Calculated properties

With PBE+D3(BJ), we obtain for ordered SnS1.5Se0.5 in Pmc2_1, orthorhombic ([010] axis strained uniaxially by -1.2%) (remark: doubtful) a directionally averaged hole effective mass (harmonic mean) of 1.186 m_e. Calculations on HfTi2ZrO8 in Pmm2, orthorhombic (+1.8% [010]/[001] shear strain) with GGA-PBEsol yield a directionally averaged hole effective mass (harmonic mean) of 1.838 m_e, an elastic strain energy of 0.345 meV atom⁻¹ and a shearing stress of 0.505 GPa. Calculations on Zn3SeTe2 in I-4m2, tetragonal with GGA-PBEsol yield a directionally averaged hole effective mass (harmonic mean) of 0.184 m_e, a G_VRH of 25.09 GPa, an E_VRH of 65.27 GPa, a single-crystal elastic constant C11 of 95.41 GPa and a single-crystal elastic constant C12 of 26.19 GPa. Calculations on InGaAl2P4 in Cm, monoclinic (under biaxial strain of -4.5% in the (001) plane, other dimensions fixed) with LDA yield a directionally averaged hole effective mass (harmonic mean) of 0.291 m_e. Calculations on ordered Sn0.25Ge0.75Se in Pm, monoclinic with rev-vdW-DF2 yield a directionally averaged hole effective mass (harmonic mean) of 0.360 m_e. Calculations on monoclinic InSe with PBE+D3(BJ) yield a directionally averaged hole effective mass (harmonic mean) of 0.249 m_e. When InSe (γ, R3m) is measured, the hole mass is 0.17 m_e (along c, photoluminescence). Calculations on Ca3PbF8 in P4/mmm, tetragonal (+3.6% [110]/[001] shear strain) with GGA-PBE yield a directionally averaged hole effective mass (harmonic mean) of 3.106 m_e, an elastic strain energy of 1.506 meV atom⁻¹ and a shearing stress of 0.901 GPa. With GGA-PBE, we obtain for Sc2InAl2N5 in R-3m a directionally averaged hole effective mass (harmonic mean) of 0.619 m_e. With GGA-PBE, we obtain for PbCdSeTe in P3m1, trigonal a directionally averaged hole effective mass (harmonic mean) of 0.547 m_e. With LDA, we obtain for ordered Ge0.25Si0.75O2 in C2/m, monoclinic (+2.25% isotropic strain within the (010) plane) a directionally averaged hole effective mass (harmonic mean) of 1.299 m_e, an elastic strain energy of 11.81 meV atom⁻¹ and a mean in-plane stress (negative in compression) of 10.32 GPa. Calculations on AlNO4 in P3221 with mBJ (remark: doubtful) yield a directionally averaged hole effective mass (harmonic mean) of 7.888 m_e. With LDA, we obtain for CsRbSc2Se4 in C2/m, monoclinic (uniaxially strained by -1.5% along [001], zero transverse strain) a directionally averaged hole effective mass (harmonic mean) of 0.365 m_e. Calculations on orthorhombic tridymite (SiO2) in C222_1, orthorhombic (under biaxial strain of +2% in the (001) plane, other dimensions fixed) with GGA-PBEsol (remark: doubtful) yield a directionally averaged hole effective mass (harmonic mean) of 2.696 m_e. With GGA-PBE, we obtain for LaPbAlTiO6 in F-43m, cubic a directionally averaged hole effective mass (harmonic mean) of 0.945 m_e. With GLLB-SC, we obtain for ordered Ge0.5Si0.5O2 in C2, monoclinic (+0.8% isotropic strain within the (001) plane) (remark: doubtful) a directionally averaged hole effective mass (harmonic mean) of 4.408 m_e. Calculations on Ba2ScTaO6 in Pmm2, orthorhombic ([100] axis strained uniaxially by +1.5%) with r²SCAN (remark: doubtful) yield a directionally averaged hole effective mass (harmonic mean) of 1.740 m_e. With GGA-PBE, we obtain for Ag2TaNbS6 in Pmc2_1, orthorhombic a directionally averaged hole effective mass (harmonic mean) of 1.112 m_e. With r²SCAN, we obtain for TaNbO5 in P2/m, monoclinic (+0.5% isotropic strain within the (100) plane) a directionally averaged hole effective mass (harmonic mean) of 1.745 m_e, an elastic strain energy of 0.535 meV atom⁻¹ and a mean in-plane stress (negative in compression) of 1.700 GPa. With PW91, we obtain for a two-dimensional (2D) nanosheet of CdF2 (remark: doubtful) a directionally averaged hole effective mass (harmonic mean) of 2.093 m_e. Calculations on gamma-TaNO ([001] axis strained uniaxially by -1.6%) with GGA-PBEsol yield a directionally averaged hole effective mass (harmonic mean) of 1.056 m_e, an elastic strain energy of 3.102 meV atom⁻¹ and a uniaxial tensile stress (negative in compression) of -4.419 GPa. With rev-vdW-DF2, we obtain for ScAlO3 in R3m, rhombohedral (uniaxially strained by +2% along [11-20], zero transverse strain) a directionally averaged hole effective mass (harmonic mean) of 0.900 m_e, an elastic strain energy of 3.880 meV atom⁻¹ and a uniaxial tensile stress (negative in compression) of 5.822 GPa. Calculations on KCa4AsO3 in P-6m2, hexagonal (-2% isotropic strain within the (10-10) plane) with GGA-PBE yield a directionally averaged hole effective mass (harmonic mean) of 2.224 m_e, an elastic strain energy of 4.026 meV atom⁻¹ and a mean in-plane stress (negative in compression) of -1.252 GPa. With GGA-PBE, we obtain for MnSiCO in Cm, monoclinic (under biaxial strain of +1.5% in the (001) plane, other dimensions fixed) a directionally averaged hole effective mass (harmonic mean) of 1.224 m_e, a largest local magnetic moment (spin contribution) of 4.106 μB, an elastic strain energy of 5.504 meV atom⁻¹ and a mean in-plane stress (negative in compression) of 5.271 GPa. Calculations on RbAlO2 in Fd-3m, cubic with GGA-PBEsol (remark: doubtful) yield a directionally averaged hole effective mass (harmonic mean) of 1.701 m_e.